Compound & Case & Method & Remark & Result \\
\hline
regular Al-O bond near the interface of Al2O3 on Al0.25Ga0.75N(0001) & 1.6 Å into the amorphous Al2O3 from interface 1, the Ga face, (0001), of Al0.25Ga0.75N against Al2O3, total charge 0, reaction: among the atoms of Al-O + H2O, a step that breaks Ga-O, O-Al, O-Al, Al-O and O-H and forms Ga-O, Al-O, O-H, O-Al, Al-O, Al-O and Al-O & HSE & one path at one site in one model; a more direct path may be much lower; not checked against measurements & ΔE‡ (forward) 0.64 eV; back-reaction barrier, E$_{b}$,rev 1.26 eV \\
host-network oxygen near the interface of a-InGaZnO$_{4}$ covered by a-SiO$_{2}$ (model 2) & 1.7 Å into the amorphous SiO2 from interface 1, total charge +1, reaction: O-H → H on another O, sought towards the channel's middle & r²SCAN & one path at one site in one model; the start is hardly a minimum; not checked against measurements & ΔE‡ (forward) 0.00 eV; reaction energy -1.12 eV \\